r2SCAN on r2SCAN+rVV10 geometries gives a surface N atom (bonded to 2 H and Si, and to Hf of the adsorbate; donating an H bond to N; 0.1 Å above the adsorbate-free surface's top heavy atom; one of 2 alike) beside the adsorbed product of the step N-H* + N-HfCl3* → (N)2HfCl2* + HCl (earlier: HfCl4 binds at N-H and loses Cl as HCl) on β-Si3N4(0001) with 6.0 NH2 and 6.0 NH per nm² (coverage 0.67 per nm²) (remark: the product may have lower forms) a N Bader charge (ground state) of -1.63 e, a Bader charge on N in the core-hole state, including the charge of the hole of -1.46 e and a range (max − min) of N 1s shifts over like atoms in the initial-state approximation of 0.11 eV.
r2SCAN gives a vacancy–sulfur defect pair (V$_{\mathrm{N}}$–S$_{\mathrm{N}}$) in wurtzite GaN in P6$_{3}$mc, no. 186 (net charge 0 e) a mean Bader charge on 2 N atoms at 3.4 Å from the defect centre of -1.59 e, a mean Bader charge on 2 Ga atoms at 3.4 Å from the defect centre of 1.54 e, a QTAIM charge of a single N atom 4.1 Å away from the defect centre of -1.62 e, a QTAIM charge of a single N atom 4.2 Å away from the defect centre of -1.61 e, a mean Bader charge on 2 N atoms at 4.4 Å from the defect centre of -1.60 e and a mean Bader charge on 2 N atoms at 4.7 Å from the defect centre of -1.61 e.
r2SCAN predicts that N on O's site next to W on In's site in InGaZnO4 in P2/m (Ga and Zn ordered in rows, charge +2, on the In site with 6 O at 2.17 to 2.23 Å and the O site with 1 Ga at 1.94 Å and 3 In at 2.21 to 2.23 Å, atom: N with 1 W at 1.80 Å, 1 Ga at 2.05 Å and 2 In at 2.41 to 2.42 Å, part of the defect) has a net Bader charge on N in the ground state of -1.36 e.
r2SCAN on r2SCAN+rVV10 geometries predicts that an N atom (bonded to 2 C and Mo, and to Ru of the surface; one of 2 alike) of intact adsorbed Mo(NMe2)4 on Ru(0001) surface with a 1/4 ML p(2×2) oxygen adlayer in hcp hollow sites (coverage = 0.99/nm2) (remark: partly dissociated, with a bond stretched by over 18%) has a N Bader charge (ground state) of -1.12 e, a Bader charge on N in the core-hole state, including the charge of the hole of -1.14 e, a number of electrons gained by the adsorbate on core-hole formation from Bader analysis, which overestimates the charge transfer of 0.72 and a range (max − min) of N 1s shifts over like atoms in the initial-state approximation of 0.13 eV.
r2SCAN on r2SCAN+rVV10 geometries predicts that an N atom (in C6H18N3Si; bonded to 2 C and Si, and to Al of the surface; one of 2 alike) of reacted SiH(NMe2)3 (split into C6H18N3Si (on Al and Ni) and H (on Ni)) on clean NiAl(110) (coverage = 1.08/nm2) (remark: other products may be lower) has a N Bader charge (ground state) of -1.57 e.
r2SCAN on r2SCAN+rVV10 geometries predicts that an N atom (bonded to N, and to Ti of the surface) of intact adsorbed N2O on clean TiN(100) (coverage = 0.86/nm2) (remark: at best metastable, as a reacted form is lower) has a N Bader charge (ground state) of -0.27 e, a Bader charge on N in the core-hole state, including the charge of the hole of -0.69 e and a number of electrons gained by the adsorbate on core-hole formation from Bader analysis, which overestimates the charge transfer of 0.87.
r2SCAN on r2SCAN+rVV10 geometries predicts that an N atom (in C6H18N3Zr; bonded to 2 C and Zr) of reacted Zr(NMe2)4 (split into C6H18N3Zr (on Hf and O) and C2H7N (with H from the slab, with no bond to the surface)) on monoclinic HfO$_{2}$($\bar{1}$11) hydroxylated to 2.3 bridged and 2.3 terminal OH groups/nm² (coverage = 0.76/nm2) (remark: other products may be lower) has a N Bader charge (ground state) of -1.30 e, a Bader charge on N in the core-hole state, including the charge of the hole of -1.21 e and a number of electrons gained by the adsorbate on core-hole formation from Bader analysis, which overestimates the charge transfer of 0.22.
r2SCAN on r2SCAN+rVV10 geometries predicts that a surface N atom (bonded to 2 H and Al, and to Al of the adsorbate; donating an H bond to N; level with the adsorbate-free surface's top heavy atom) beside the adsorbed product of the step N-H* + N-AlEt2* → (N)2AlEt* + C2H6 (earlier: AlEt3 monomer binds at N-H and loses Et as C2H6) on AlN (10$\bar{1}$0) face with all top aluminum sites singly occupied by NH$_{2}$ and all top nitrogen sites singly occupied by hydrogen (coverage = 1.08/nm2) (remark: the product may have lower forms) has a N Bader charge (ground state) of -1.73 e and a Bader charge on N in the core-hole state, including the charge of the hole of -1.48 e.
r2SCAN on r2SCAN+rVV10 geometries predicts that a surface N atom (bonded to 5 Ta, and to Hf of the adsorbate; 0.5 Å below the adsorbate-free surface's top heavy atom) beside intact adsorbed HfCl4 on clean (100) facet of the cubic polymorph of TaN (distorted structure) (coverage = 0.65/nm2) (remark: the thin slab distorts; the surface is metastable, as it has a lower form) has a N Bader charge (ground state) of -1.82 e and a Bader charge on N in the core-hole state, including the charge of the hole of -1.49 e.
r2SCAN predicts that an N atom (bonded to 6 Ti at 2.07 to 2.36 Å; 2.2 Å into the electrode from the electrode's outer plane) in a stack of amorphous Ta$_{2}$O$_{5}$ sandwiched between TiN(001) electrodes with 5.2 additional O atoms/nm² (remark: one small model of the interface) has a N Bader charge (ground state) of -1.79 e.
r2SCAN on r2SCAN+rVV10 geometries predicts that an N atom (in C8H24N4Zr; bonded to 2 C and Zr; one of 3 alike) of reacted Zr(NMe2)4 (split into C6H18ClN3Zr (with Cl from the slab, with no bond to the surface) and C2H6N (on Si)) on Si(100)-(2×1):Cl with Cl–Si–Si–Cl dimers (coverage = 0.85/nm2) (remark: other products may be lower) has a N Bader charge (ground state) of -1.30 e, a Bader charge on N in the core-hole state, including the charge of the hole of -1.21 e, a number of electrons gained by the adsorbate on core-hole formation from Bader analysis, which overestimates the charge transfer of 0.16 and a range (max − min) of N 1s shifts over like atoms in the initial-state approximation of 0.35 eV.
r2SCAN on r2SCAN+rVV10 geometries predicts that an N atom (in C3H3N2; bonded to H and 2 C) of reacted imidazole (split into C3H3N2 (on Mo) and H (on Mo)) on Mo(110) surface with a 1/2 ML (2×1) oxygen overlayer in threefold sites (coverage = 0.89/nm2) (remark: other products may be lower) has a N Bader charge (ground state) of -1.36 e, a Bader charge on N in the core-hole state, including the charge of the hole of -1.28 e and a number of electrons gained by the adsorbate on core-hole formation from Bader analysis, which overestimates the charge transfer of 0.64.
r2SCAN on r2SCAN+rVV10 geometries gives an N atom (bonded to N, and to Si and Ti of the surface) of intact adsorbed N2O on clean C54-TiSi$_{2}$(001) slab (coverage = 0.64/nm2) (remark: the thin slab distorts; the surface is metastable, as it has a lower form; at best metastable, as a reacted form is lower) a N Bader charge (ground state) of -1.20 e, a Bader charge on N in the core-hole state, including the charge of the hole of -1.06 e and a number of electrons gained by the adsorbate on core-hole formation from Bader analysis, which overestimates the charge transfer of 0.68.
r2SCAN gives a hydrogen–nitrogen defect pair (H$_{\mathrm{i}}$–N$_{\mathrm{O}}$) in rutile SnO$_{2}$ (charge 0, atom: N with 1 H at 1.03 Å, 3 Sn at 2.10 to 2.12 Å and 1 O at 2.69 Å, part of the defect) a net Bader charge on N in the ground state of -1.48 e.
r2SCAN gives N on O's site at the I2 stacking fault on (0001) in ZnO in P63mc (charge -1) a Bader charge of N at the site nearest the fault plane of -1.51 e, a d$_{min}$(N–X) at the site nearest the fault plane, X = any neighboring atom of 1.907 Å, a Q$_{Bader}$(N), far from the fault of -1.53 e and a nearest-neighbor distance of N far from the fault of 1.907 Å.
r2SCAN on r2SCAN+rVV10 geometries gives an N atom (in C2H6N; bonded to 2 C, and to 2 Cu of the surface) of the adsorbed product of the step SiMe3* → SiMe2* + Me* (earlier: SiMe3(NMe2) dissociates at its bond to NMe2) on bare Cu(111) (coverage 1.14 per nm²) (remark: the product may have lower forms) a N Bader charge (ground state) of -1.15 e, a Bader charge on N in the core-hole state, including the charge of the hole of -1.15 e and a number of electrons gained by the adsorbate on core-hole formation from Bader analysis, which overestimates the charge transfer of 0.67.
r2SCAN on r2SCAN+rVV10 geometries gives an N atom (bonded to 2 H and C, and to Ru of the surface) of intact adsorbed tBuNH2 on clean RuAl(110) (coverage = 1.00/nm2) a N Bader charge (ground state) of -1.13 e, a Bader charge on N in the core-hole state, including the charge of the hole of -1.24 e and a number of electrons gained by the adsorbate on core-hole formation from Bader analysis, which overestimates the charge transfer of 0.43.
r2SCAN gives N bound to a monovacancy in Ir in Fm$\bar{3}$m, no. 225 (nitrogen with 3 Ir in its first coordination shell) a q$_{Bader}$(N) of -0.70 e and a V$_{Bader}$(N) of 9.0 Å^3.
r2SCAN predicts that a nitrogen interstitial in Al$_{2}$Pt in Fm$\bar{3}$m, no. 225 (lowest-energy site, N coordinated by 4 Al and 1 Pt) has a q$_{Bader}$(N) of -2.15 e and a V$_{Bader}$(N) of 14.8 Å^3.
r2SCAN on r2SCAN+rVV10 geometries gives an N atom (bonded to 2 C and Si, and to Si of the surface) of intact adsorbed SiH(NMe2)3 on clean NiSi(010) (Pnma setting, b the shortest axis) (coverage = 0.89/nm2) (remark: the thin slab distorts; the surface is metastable, as it has a lower form; at best metastable, as a reacted form is lower) a N Bader charge (ground state) of -1.61 e, a Bader charge on N in the core-hole state, including the charge of the hole of -1.39 e and a number of electrons gained by the adsorbate on core-hole formation from Bader analysis, which overestimates the charge transfer of 0.52.
r2SCAN on r2SCAN+rVV10 geometries gives an N atom (bonded to H, and to O and 2 Al of the surface) of intact adsorbed NH on non-crystalline Al$_{2}$O$_{3}$ carrying 7.2 OH per nm² of surface (coverage = 0.90/nm2) (remark: one small patch, and a learned potential made the glass; the surface is metastable, as it has a lower form; at best metastable, as a reacted form is lower; a bond of the surface opens) a N Bader charge (ground state) of -1.04 e, a Bader charge on N in the core-hole state, including the charge of the hole of -0.93 e and a number of electrons gained by the adsorbate on core-hole formation from Bader analysis, which overestimates the charge transfer of 0.61.
r2SCAN on r2SCAN+rVV10 geometries predicts that an N atom (in C4H15HfN2O3Si; bonded to 2 C and Si) of the adsorbed product of the step Hf-O-H* + SiH(NMe2)3 → Hf-O-SiH(NMe2)2* + HNMe2 (earlier: HfCl4 binds at O-H and loses Cl as HCl, then H2O replaces the grafted group's Cl with OH, releasing HCl (three times)) on (101) face of alpha-cristobalite SiO$_{2}$ carrying 4.9 hydroxyls per square nanometre as single silanols (coverage = 0.61/nm2) (remark: the product may have lower forms) has a N Bader charge (ground state) of -1.58 e, a Bader charge on N in the core-hole state, including the charge of the hole of -1.35 e and a number of electrons gained by the adsorbate on core-hole formation from Bader analysis, which overestimates the charge transfer of 0.08.
r2SCAN predicts that one nitrogen atom introduced into the amorphous Ta$_{36}$Si$_{14}$N$_{50}$ structure (in one cell, at the most stable site, with nearby atoms Si 1.76, Ta 2.03, Ta 2.10, Ta 2.25 Å away) (remark: a learned potential made the glass) has a partial charge on nitrogen from Bader analysis of -1.81 e, a rough estimate of the partial volume of nitrogen of 5.2 Å^3 and a displacement of the most displaced host atom (Ta) of 1.46 Å.
r2SCAN predicts that a vacancy–oxygen defect pair (V$_{\mathrm{Si}}$–O$_{\mathrm{N}}$) in Si$_{2}$N$_{2}$O in Cmc2$_{1}$, no. 36 (net charge +1 e) has a QTAIM charge of a single N atom 2.8 Å away from the defect centre of -2.28 e, a QTAIM charge of a single Si atom 2.8 Å away from the defect centre of 3.15 e, a mean Bader charge on 2 Si atoms at 3.1 Å from the defect centre of 3.13 e, a QTAIM charge of a single O atom 3.2 Å away from the defect centre of -1.62 e, a QTAIM charge of a single Si atom 3.3 Å away from the defect centre of 3.12 e and a QTAIM charge of a single N atom 3.3 Å away from the defect centre of -2.28 e.
r2SCAN predicts that an N atom (bonded to 6 Ta at 2.15 to 2.40 Å; 4.4 Å into the electrode from the electrode's outer plane) in a stack of metal-insulator-metal stack (amorphous HfO$_{2}$, TaN(001) electrodes) (remark: one small model of the interface) has a N Bader charge (ground state) of -1.81 e.